{"formula": "zinc-blende GaP", "xc": "AFQMC", "cohesive energy [eV per atom]": 3.759, "observed": "cohesive energy 163 kcal/mol, or 3.53 eV per atom"}
{"formula": "cubic AsAu₃", "sg": "Pm3̄m, No. 221", "xc": "AFQMC", "cohesive energy [eV per atom]": 2.811}
{"formula": "tetragonal FTl", "sg": "P4/nmm, No. 129", "xc": "AFQMC", "cohesive energy [eV per atom]": 3.396, "observed": "FTl (Pbcm): cohesive energy 582 kJ/mol (heats of formation)"}
{"formula": "triclinic PS₂SeTeTl", "sg": "P1, No. 1", "xc": "AFQMC", "cohesive energy [eV per atom]": 2.915}
{"formula": "tetragonal As₂Li₂MgZn", "sg": "P4̄m2, No. 115", "xc": "AFQMC", "cohesive energy [eV per atom]": 2.753}
{"formula": "tetragonal B₂C₂Mg", "sg": "I4/mcm, No. 140", "xc": "AFQMC", "cohesive energy [eV per atom]": 5.775}
{"formula": "triclinic AsB₆P₃Sb₂", "sg": "P1, No. 1", "xc": "AFQMC", "cohesive energy [eV per atom]": 4.713}
{"formula": "orthorhombic AsLiZn", "sg": "Cmc2₁, No. 36", "xc": "AFQMC", "cohesive energy [eV per atom]": 2.496}